{"formula": "La2Sn2O7(100) [Fd-3m]/K2S3(010) [Cmc2_1] heterostructure", "xc": "r2SCAN+rVV10 with HSE06 band edges", "E_v(La2Sn2O7) - E_v(K2S3) [eV]": 0.0226, "E_c(La2Sn2O7) - E_c(K2S3) [eV]": 2.10}
{"formula": "tetragonal Ta4Hf2N3", "sg": "P4_2/mnm", "xc": "r²SCAN", "crystal density [g/cm^3]": 14.74, "formation energy with respect to competing phases [meV atom⁻¹]": 183, "cohesive energy [eV/atom]": 7.56, "N(E_F) [per eV per atom]": 0.66}
{"formula": "RhSi(110) [P2_13] deposited on ZnF2(110) [P4_2/mnm], fit 2", "xc": "r2SCAN+rVV10 with HSE06 band edges", "remark": "this method failed a lab check: a barrier's change between two metals on one substrate", "φ_Bn [eV]": 1.51, "φ_Bp [eV]": 4.64}
{"formula": "Fm-3m NaCl(110) on Pnnm CaBr2(010)", "xc": "r2SCAN+rVV10", "work of separation (WoS) [J/m2]": 0.282, "smallest cross-interface atomic separation [Å]": 2.76, "interface dipole [eV]": -1.91}
{"formula": "Rb2Se(111) [Fm-3m]/K2Te(111) [Fm-3m]", "xc": "r2SCAN+rVV10", "work of separation (WoS) [J/m2]": 0.422, "smallest cross-interface atomic separation [Å]": 3.34, "interface dipole [eV]": -0.686}
{"formula": "GaAs(111)A [F-43m]/Al2O3(0001) [R-3c] heterostructure, fit 2", "xc": "r2SCAN+rVV10 with HSE06 band edges", "E_v(GaAs) - E_v(Al2O3) [eV]": 4.27, "E_c(GaAs) - E_c(Al2O3) [eV]": -2.62, "experimental value": "the interface of GaAs with Al2O3: valence band offset = 3.67 eV (GaAs's edge is the higher, film, HR-XPS core-level), conduction band offset = 2.09 eV (Al2O3's edge is the higher, (100) face, ALD film on S-passivated n-GaAs, XPS and energy loss)"}
{"formula": "trigonal NbTiNH", "sg": "P3m1", "xc": "r²SCAN", "remark": "the crystal is unstable", "exothermicity of the reaction with Mg(s) [eV per Mg atom]": 1.24}
{"formula": "MgBr2(0001) [P-3m1]/BaS(100) [Fm-3m]", "xc": "r2SCAN+rVV10", "work of separation (WoS) [J/m2]": 0.234, "smallest cross-interface atomic separation [Å]": 3.75, "interface dipole [eV]": -0.178}
{"formula": "Fe(100) [Im-3m] deposited on ZnF2(110) [P4_2/mnm]", "xc": "r2SCAN+rVV10 with HSE06 band edges", "remark": "this method failed a lab check: a barrier's change between two metals on one substrate", "φ_Bn [eV]": 1.33, "φ_Bp [eV]": 4.82}
{"formula": "cubic In2Th6O", "sg": "Fm-3m", "xc": "r²SCAN", "maximum on-site magnetic moment [μ_B]": 0.02, "volume magnetization μ_0M [T]": 0.03, "spin polarization ratio at the Fermi energy (absolute value) [%]": 3}
{"formula": "CuAl2(211) [I4/mcm]/TiPtSn(110) [F-43m]", "xc": "r2SCAN+rVV10", "smallest cross-interface atomic separation [Å]": 2.43, "interface dipole [eV]": -0.0289}
{"formula": "orthorhombic ZnHf5B8", "sg": "Pmma", "xc": "r2SCAN+rVV10", "r2SCAN+rVV10 work of adhesion W_ad with Cu(111) [J/m2]": 3.44, "r2SCAN+rVV10 wetting ratio with Cu(111)": 0.92}
{"formula": "Xe(111) [Fm-3m]/BaMg2Bi2(0001) [P-3m1]", "xc": "r2SCAN+rVV10", "work of separation (WoS) [J/m2]": 0.151, "smallest cross-interface atomic separation [Å]": 3.62, "interface dipole [eV]": -0.309}
{"formula": "C2/m Ni3Sn4(001) on Fm-3m CaS(100)", "xc": "r2SCAN+rVV10", "smallest cross-interface atomic separation [Å]": 2.37, "interface dipole [eV]": 1.33}
{"formula": "PbTe(100) [Fm-3m]/CdTe(100) [F-43m]", "xc": "r2SCAN+rVV10", "work of separation (WoS) [J/m2]": 0.559, "smallest cross-interface atomic separation [Å]": 3.12, "interface dipole [eV]": -0.483}
{"formula": "tetragonal InY2As2", "sg": "P4/nmm", "xc": "r²SCAN", "crystal density [g/cm^3]": 5.97, "formation energy with respect to competing phases [meV atom⁻¹]": 122, "cohesive energy [eV/atom]": 4.61, "N(E_F) [per eV per atom]": 0.21}
{"formula": "Fm-3m Pt(111) on F-43m GaSb(111)A, fit 3", "xc": "r2SCAN+rVV10 with HSE06 band edges", "remark": "this method failed a lab check: a barrier's change between two metals on one substrate", "φ_Bn [eV]": 0.504, "φ_Bp [eV]": 0.111}
{"formula": "KF(100) [Fm-3m]/Sr2Sn(100) [Pnma] heterostructure", "xc": "r2SCAN+rVV10 with HSE06 band edges", "E_v(KF) - E_v(Sr2Sn) [eV]": -6.66, "E_c(KF) - E_c(Sr2Sn) [eV]": 1.21}
{"formula": "hexagonal Sc2YTe3", "sg": "P6_3/mmc", "xc": "r2SCAN+rVV10", "formation energy from the elements [eV/atom]": -1.4}
{"formula": "tetragonal Al2Sr2SiO7", "sg": "P-42_1m", "xc": "r²SCAN", "lattice mismatch strain on Si(001) (best symmetry-preserving match) [%]": 0.7, "MCIA on the silicon (001) substrate for mismatch up to 2% [Å²]": 59, "in-plane strain for the best simple symmetry-conserving match to the silicon (001) substrate [%]": 0.7, "lattice mismatch strain with Si(001) at the best simple match [%]": 0.7}
{"formula": "CaTiO3(010) [Pnma]/K2HgO2(001) [I4/mmm] heterostructure", "xc": "r2SCAN+rVV10 with HSE06 band edges", "E_v(CaTiO3) - E_v(K2HgO2) [eV]": 0.503, "E_c(CaTiO3) - E_c(K2HgO2) [eV]": 1.14}
{"formula": "rhombohedral NiCoSi4", "sg": "R-3m", "xc": "r²SCAN", "incompressibility [GPa]": 188}
{"formula": "hexagonal CdBa2SiF2", "sg": "P6_3/mmc", "xc": "HSE06", "computed smallest direct band-gap energy E_g,dir [eV]": 1.00, "computed band gap in the presence of spin-orbit coupling [eV]": 0.85}
{"formula": "AgTa on amorphous ZrO2", "xc": "r²SCAN", "remark": "a learned potential made the glass; this method failed a lab check: effective work function on HfO₂", "effective workfunction Φ_eff [eV]": 3.87}